Crystal  System  Method  Remark  Ionic contribution to the polarization based on formal charges [μC cm⁻²]
Sr2TiO4:La,Na (RP structure, 1 La_Sr and 1 Na_Sr per 4 f.u.)  lowest arrangement found, stress-free, space group Cm, the ideal Ruddlesden-Popper cell's axes a ≤ b  r2SCAN+rVV10  not checked against measurements; the cell is polar, so this may be a frozen ferroelectric's response; includes local shifts around the defects  4.2
TiO2 in the rutile structure with Ga on 2 of the Ti sites and 1 O site left vacant in 12 formula units  lowest arrangement found, stress-free, space group Pmm2, the ideal rutile cell's axes a ≤ b  DFT (LDA)  not checked against measurements; the cell is polar, so this may be a frozen ferroelectric's response; undoped rutile TiO2 comes out much too soft; includes local shifts around the defects  1.9